We ran ωB97X-D3(BJ) on gaseous CH3CO (name: acetyl radical) and found that its C-H bond length is 1.092 Å, its C-C distance is 1.512 Å and its C-O bond length is 1.178 Å.